Computed values

Crystal, Case, Method, Remark, Result
"alpha-cristobalite SiO2 (101) surface, single silanol coverage 4.9 /nm²", "reaction O-Ni(iPr-amd)* + H2S → O-Ni(SH)* + HiPr-amd (co-reactant's ligand exchange; following O-H* + Ni(iPr-amd)2 → O-Ni(iPr-amd)* + HiPr-amd; the grafted Ni is bonded to one O and one OH of the surface; iPr-amd = N,N'-diisopropylacetamidinato), periodic surface cell, 1.63 nm²", RPBE//r2SCAN+rVV10, r2SCAN+rVV10 missed its lab check on barriers; a lower path may exist; a spin crossing wasn't calculated; the reference surface isn't in its lowest form; the reference surface relaxed to a lower form, "activation energy with respect to the adsorbed reactant 1.05 eV; energy of the transition state above the separated reactants 0.68 eV; E_b,rev referenced to the adsorbed products 1.17 eV; overall kinetic barrier for reaction and desorption (largest cumulative climb between any state and a later one) 1.05 eV"
Ga on Hf's site near the interface of amorphous HfO2 on amorphous In3GaZn2O8, "1.4 Å into the amorphous HfO2 from interface 1, at a site bonded to 6 O, Fermi level at the VBM of amorphous In3GaZn2O8, against α-Ga and hcp Hf", HISS, one site in one model; a hybrid's energy for a metal is a doubtful reference; not checked against measurements, "formation energy, charge state 0 7.85 eV; formation energy, charge state -1 8.60 eV"